Simulation summary

crystal; space group; expt.; theory; formation energy from the elements [eV/atom]
WN; #186; WN (δ, WC-type, P-6m2): formation enthalpy = -24.5 kJ/mol (298 K); DFT (PBEsol); -0.23